First-principles data

Crystal  System  Functional  Shortest C-Rh distance from the solute [Å]  Q$_{Bader}$(C solute) [e]  Voronoi volume of the C solute [Å^3]
C at the Σ11 (113)[1-10] symmetric tilt grain boundary in fcc Rh  most stable site, one solute atom per 0.84 nm²  DFT (r2SCAN)  2.06  -0.59  8.6